Calculated properties

crystal, symmetry, case, theory, remark, result
wittichenite BiCu3S3, -, substitutional tin on the bismuth site (Sn_Bi), r²SCAN with HSE06 band edges, -, (0/1-) thermodynamic transition level above the valence band edge 0.07 eV; (0/1-) thermodynamic transition level below the conduction band edge 1.64 eV
4H-SiC, "P6_3mc, hexagonal", pair made of a vacancy on the silicon sublattice and substitutional oxygen on the carbon site (V_Si–O_C), r2SCAN, v_Si can rearrange into a lower defect, complex binding energy (isolated defects minus complex) for O_C[2+] + V_Si[1-] ⇌ (O_C-V_Si)[1+] 3.37 eV; complex binding energy (isolated defects minus complex) for O_C[1+] + V_Si[1-] ⇌ (O_C-V_Si)[0] 4.45 eV; complex binding energy (isolated defects minus complex) for O_C[0] + V_Si[1-] ⇌ (O_C-V_Si)[1-] 4.80 eV; complex binding energy (isolated defects minus complex) for O_C[0] + V_Si[2-] ⇌ (O_C-V_Si)[2-] 4.85 eV
Sr2Zn2As3, C2/m, "O on As's site, site 4i at 0.35 0 0.71, in the growth that favours it most", r²SCAN with HSE06 band edges, further charges may be stable, formation energy E_f of the defect with charge +1 for a Fermi level at the top of the valence band 1.84 eV; formation energy E_f of the defect with charge -1 for a Fermi level at the top of the valence band 3.04 eV
Ba6Y2W3O18, R-3m, "(10-14) surface, ending in Ba over O, from the bulk band edges", HSE06, -, ionization energy 5.4 eV
cubic gold niobium telluride Au3NbTe4, "P-43m, cubic", native gold interstitial (Au_i), HSE06, -, (1+/0) thermodynamic transition level above the valence band edge 0.98 eV; (1+/0) thermodynamic transition level below the conduction band edge 0.59 eV; (0/1-) thermodynamic transition level above the valence band edge 1.26 eV; (0/1-) thermodynamic transition level below the conduction band edge 0.32 eV
Ca2LaZn2Ge2, R-3m, -, r²SCAN+rVV10, -, V/N 26 Å³/atom
monoclinic ZrO2, "P2_1/c, monoclinic", pair made of substitutional strontium on the zirconium site and substitutional strontium on the zirconium site (Sr_Zr–Sr_Zr), PBE0, -, complex binding energy (isolated defects minus complex) for Sr_Zr[2-] + Sr_Zr[2-] ⇌ (Sr_Zr-Sr_Zr)[4-] -0.54 eV
tetragonal copper magnesium gallium sulfide CuMg2GaS4, "I-42m, tetragonal", "substitutional lithium on the magnesium site (Li_Mg), under the most favorable growth conditions for the defect", r²SCAN with HSE06 band edges, further charges may be stable, formation energy (EF = Eg/2) 0.00 eV
orthorhombic gallium telluride Ga2Te5, "Cmc2_1, orthorhombic", "substitutional iodine on the tellurium site (I_Te), 4a (0, 0.14, 0.57)", r²SCAN+rVV10 with HSE06 band edges, -, (1+/1-) thermodynamic transition level above the valence band edge 1.04 eV; (1+/1-) thermodynamic transition level below the conduction band edge 0.20 eV
(201) monoclinic tantalum sulfide Ta5S8 surface, "C2/m, monoclinic", "top layer Ta, then S", r²SCAN+rVV10, -, isotropic part of the surface stress tensor (positive for tension) 0.5 N/m
(111) monoclinic barium lanthanum niobium oxide Ba2LaNbO6 surface, "C2/m, monoclinic", "top layer O, then O and O, from the bulk band edges", HSE06, -, E_vac − E_CBM 1.6 eV
bixbyite Sc2O3, -, pair made of substitutional silicon on the scandium site and substitutional nitrogen on the oxygen site (Si_Sc–N_O), HSE06, N_O–Si_Sc(+6) may not be converged; the host may rearrange around N_O–Si_Sc(+6), defect magnetic moment μ in the q = +6 state 0 μB
Hg3CdS4, I-42m, "S on Cd's site, in the growth that favours it most", r²SCAN+rVV10 with HSE06 band edges, further charges may be stable, formation energy E_f of the defect with charge +4 for a Fermi level at the top of the valence band 0.99 eV; formation energy E_f of the defect with charge +3 for a Fermi level at the top of the valence band 0.77 eV; formation energy E_f of the defect with charge +2 for a Fermi level at the top of the valence band 0.75 eV; formation energy E_f of the defect with charge +1 for a Fermi level at the top of the valence band 0.95 eV; formation energy E_f of the defect with charge 0 for a Fermi level at the top of the valence band 1.57 eV
monoclinic Ba2WO3F4, "Cc, monoclinic", native fluorine interstitial (F_i), r²SCAN with HSE06 band edges, -, "zero-phonon transition energy for electron capture by the q = 0 defect 3.51 eV; dFC (electron capture, initial charge state 0) 1.82 eV; emission maximum assuming radiative electron capture by a center of charge 0 1.70 eV; PL band width W(300 K) for electron capture by the 0 state 0.82 eV"
SrCa(O2)2, C2/m, "(20-1) surface, ending in O over Ca, from the bulk band edges", r2SCAN, -, E_vac − E_CBM 1.7 eV
(001) monoclinic bismuth scandium oxide BiScO4 surface, "P2/c, monoclinic", "top layer a half-occupied layer of O, then a half-occupied layer of O and BiSc", r2SCAN, -, "O surface-atom displacement along the outward normal, referenced to the slab center -1.38 Å"
(10-10) hexagonal strontium nickel germanide SrNi3Ge2 surface, "P6_3/mmc, hexagonal", "top layer a half-occupied layer of SrNi, then NiGe", r2SCAN, -, surface formation energy 1.6 J m-2
orthorhombic ordered CdTe0.75S0.25, "Pmm2, orthorhombic", -, r²SCAN+rVV10, -, computed min. direct gap (incl. SOC) 0.75 eV
ScxV1−xN (x = 0.5), "Fm-3m, cubic", statistically disordered mixed crystal, r2SCAN, -, E_form -1.7 eV/atom
orthorhombic erbium hafnium sulfide Er2HfS5, "Pnma, orthorhombic", "substitutional chlorine on the sulfur site (Cl_S), 8d: 0.1, 0.04, 0.66", HSE06, 4f levels left out, (1+/0) thermodynamic transition level above the valence band edge 2.05 eV; (1+/0) thermodynamic transition level below the conduction band edge 0.03 eV
hexagonal Dy3CuGeSe7, "P6_3, hexagonal", substitutional nickel on the copper site (Ni_Cu), r²SCAN with HSE06 band edges, -, unpaired electron count at charge +1 2; unpaired electron count at charge 0 1; unpaired electron count at charge -1 0.00
(001) monoclinic copper indium gallium selenide Cu3In2GaSe6 surface, "C2, monoclinic", "top layer Se, then CuIn, from the bulk band edges", HSE06, -, E_vac − E_CBM 4.6 eV
orthorhombic gallium sulfide Ga2S3, "Imm2, orthorhombic", "substitutional phosphorus on the sulfur site (P_S), Wyckoff 4d, x = 0, y = 0.33, z = 0.24", r²SCAN with HSE06 band edges, further charges may be stable, "zero-phonon transition energy for electron capture by the q = 0 defect 2.07 eV; dFC (electron capture, initial charge state 0) 0.34 eV; mean phonon energy Eph for capture of an electron by the 0 charge state 30 meV; lower limit on the Huang–Rhys factor for electron capture by a center of charge 0 11.4; configuration-coordinate crossing-point barrier for electron capture by the 0 charge state 2.18 eV; emission maximum assuming radiative electron capture by a center of charge 0 1.73 eV"
(110) tetragonal copper indium gallium selenide Cu2InGaSe4 surface, "I-4, tetragonal", "top layer Se, then CuGa, from the bulk band edges", HSE06, -, ionization energy 5.7 eV